Crystal  Symmetry  Case  Method  Remark  Result  experiment
ordered Cd₀.₅Hg₀.₅Te  P4̄m2  -  DFT (PBE)  -  length of lattice vector a 4.700 Å; cell parameter along the c axis 6.626 Å  -
TiTaSi4  C2  W substituting for Ti, 1 in 5  DFT (PBEsol)  -  energy of substitution 2.11 eV  -
Ag2 Cd1 Li1  Fm3̄m  (1 1 0) face, thickness t = 4.6 Å  r2SCAN+D4  doubtful: it includes the strain energy of another functional's geometry  specific surface energy 0.88 J m⁻²  -
Ge1 Sb2 Se4  R3m  2D slab, 2 layers thick  r2SCAN+rVV10  doubtful  work function φ 4.51 eV  -
ordered In₀.₄Ga₀.₂Al₀.₄As  Cm  Ga_Al (q = 0) (site 2 of 2), 30-atom supercell, referenced to the pure elements  MACE-MPA-0 (machine-learned potential)  -  defect formation energy 0.27 eV  -
LiAgBi2O6  R3  -  SevenNet-l3i5 (machine-learned potential)  doubtful: the cell and its end members may not have kept one structure  ΔE_mix vs. R3̄ AgBiO₃ and R3̄ LiBiO₃ 1.736 meV per atom  -
K1 P1 Sn1  P6₃mc  Va_Sn (q = 0), 24-atom supercell, referenced to the pure elements  rSCAN  doubtful: it includes the strain energy of another functional's geometry  defect formation energy 2.80 eV  -
GaAlNP  R3m  -  HSEsol  -  calculated electronic band gap 0.00 eV  -
NiAs-type SnCu  -  -  DFT-LDA  -  length of lattice vector a 4.070 Å; cell parameter along the c axis 4.925 Å; volumetric mass density 8.567 g/cm3; mean nearest-neighbour distance 2.558 Å; smallest interatomic separation 2.462 Å  a = 4.198, c = 5.096 Å (NiAs type)
RuIr6  C2/m  neutral Ir vacancy (next to 11 Ir and 1 Ru), 28-atom cell  DFT (PBEsol)  -  mean radial displacement of the defect's first coordination shell (positive outward) -0.024 Å; largest displacement magnitude among host-lattice atoms 0.035 Å  -
Hf1 S1 Se1  Cm  2D slab, 2 layers thick  PBE0@PBE  -  calculated Eg (direct) 2.308 eV  -
B2 CoAl  Pm3̄m  -  PW91  -  average DOS within approximately ±0.2 eV of the Fermi level 0.445 states/eV per atom; average Fermi velocity 3.070 10⁵ m/s  -
Sn  Cmce  (0 0 1) face, thickness t = 6.5 Å  MACE-MPA-0 (machine-learned potential)  -  specific surface energy 0.28 J m⁻²  Sn (I41/amd): mean surface energy = 0.68 J/m² (polycrystal)
ordered MgSn₀.₅Si₀.₅N₂  I4̄  -  PET-OMAD-S (machine-learned potential)  -  bulk modulus B 147 GPa  -
Cd1 O4 Sn3  Amm2  2D slab, 2 layers thick  PBE+D3(BJ)  doubtful  E_vac − E_CBM 4.32 eV  -
Bi2 Fe1 O6 Ru1  R3  -  SevenNet-0 (machine-learned potential)  -  bulk modulus B 84 GPa  -
GeSn3O8  Immm  N substituting for O (site 3 of 3), 1 in 16  PBE+D3  doubtful: it includes the strain energy of another functional's geometry  energy of substitution 4.15 eV  -
Co  -  (110) film, about 8 Å thick  DFT (PBE)  -  magnetic moment 1.70 Bohr magnetons per atom  -
ordered PbHf₀.₅Ti₀.₅O₃  I4mm  -  r2SCAN meta-GGA  -  length of lattice vector a 5.672 Å; cell parameter along the c axis 8.318 Å  -
Cl2 Pb1  -  2D slab  DFT (PBEsol)  -  length of lattice vector a 4.298 Å; mean nearest-neighbour distance 2.894 Å; distance between the outermost atomic planes 2.976 Å; mean interatomic distance between chlorine and its 3 nearest neighbouring atoms 2.894 Å  -
Hf1 N3 Nb1 Ti1  I4mm  Va_N (q = 0) (next to 4 Hf, 1 Nb and 1 Ti), 30-atom simulation cell  DFT (PBEsol)  -  mean radial displacement of the defect's first coordination shell (positive outward) 0.026 Å; largest displacement magnitude among host-lattice atoms 0.047 Å  -
Co1 O1 Pt1 Se1  R3m  -  DFT (PBEsol)  -  V/N 13.5 A^3/atom  -
Ba2 Cl3 F1  Pmc2₁  -  PBE+D3(BJ)  -  ΔE_mix vs. Pnma BaF₂ and Pnma BaCl₂ 6.699 meV per atom  -
ordered Cs₀.₇₅Rb₀.₂₅Br₀.₅I₀.₅  R3̄m  -  PET-MAD-S 1.6 (machine-learned potential)  -  ΔHf -2.00 eV per atom  -
Ge1 O6 Te2  P2₁/c  (0 1 0) face, thickness t = 10.3 Å  HSE06@PBE  -  ionization potential (IP) 7.85 eV  -
ordered BiSbSe₀.₅S₁.₅Te  Pm  2D slab, 2 layers thick  PBE+D3(BJ)  -  cleaving energy 0.38 J m⁻²  -
ordered MgS₀.₅Se₀.₅  R3̄m  Mgᵢ (q = 0), 28-atom simulation cell  HSE06@PBE  -  calculated largest energy gap near the Fermi level 2.492 eV  -
ordered W₀.₅Mo₀.₅Si₂  C2/m  Va_Mo (q = 0), 36-atom supercell, referenced to the pure elements  PET-OMat-S (machine-learned potential)  -  defect formation energy 3.99 eV  -
Bi2 Sb4 Se4 Te5  -  2D slab  r2SCAN meta-GGA  doubtful  ionization potential (IP) 5.45 eV  -
La2ScFeO6  P-6m2  (11-20) surface, 7.6 Å film  r2SCAN+rVV10  not the ground state  maximum local spin moment 3.543 Bohr magnetons  -
ordered Sc₀.₇₅In₀.₂₅N  Cmmm  -  DFT (PBEsol)  -  length of lattice vector a 6.355 Å; unit cell dimension b 9.078 Å; cell parameter along the c axis 3.203 Å  -
ordered Hf₀.₅Zr₀.₅Se₂  C2/m  2D slab, 2 layers thick  PBE0@PBE  doubtful: the step to a band edge, which was taken from another method's bands, may not hold here  ionization potential (IP) 6.23 eV  -